Calculated properties

| formula | symmetry | case | method | solution energy of O on the N site [eV] | ΔH_sol(O on N site) at saturation [eV] | O_N defect relaxation volume ΔV_rel [Å³] |
|---|---|---|---|---|---|---|
| SmUN2 | R-3m | dilute O solute | r2SCAN meta-GGA | -6.01 | -0.21 | -2.2 |
| monoclinic HfN3Y2 | #12 | single oxygen impurity atom | r2SCAN meta-GGA | -5.87 | 0.72 | -0.7 |
| orthorhombic HfNTi | #65 | single oxygen impurity atom | r2SCAN meta-GGA | -5.34 | 0.31 | -0.2 |
| monoclinic Hf2Lu3N4 | #12 | single oxygen impurity atom | r2SCAN meta-GGA | -5.71 | 0.95 | -0.8 |
| rhombohedral Hf4N6Sc5 | #166 | single oxygen impurity atom | r2SCAN meta-GGA | -7.52 | -0.64 | -1.9 |
| orthorhombic LiN5Ta3Ti | #25 | single oxygen impurity atom | r2SCAN meta-GGA | -5.38 | -0.32 | -0.4 |